At the DFT (r2SCAN) level, Mg solute at the Σ7(321)[-111] STGB of fcc Cu (replacing the least crowded copper atom, one solute atom for every 0.96 nm²) (remark: this method missed its lab check) shows a segregation energy relative to a substitutional site in bulk Cu (negative = favorable segregation) of -0.65 eV.